Crystal, Case, Method, Remark, net Mo deposition per ALD cycle at 100 °C [atoms/nm²]
"thermal ALD of Mo on Mo(110) from MoOF4, then HI, then H2", "doses: 10 Pa for 2 s then 100 Pa for 10 s then 100 Pa for 10 s, with 5 s purges", a mean-field microkinetic model on rev-vdW-DF2 (worse than guessing on published processes), "this model missed its lab check; saturation is unsure, as dense layers rebuild the surface; no growth of Mo, with solid MoI2 favoured; that may be false, as this functional puts deposition too far uphill", 0.00